Computed values

formula, space group, method, energy of formation [eV/atom]
MnNiP, "Pnma, No. 62", DFT-r2SCAN, -0.64
Sc2Rh3Ir, P63/mmc, DFT-r2SCAN, -0.77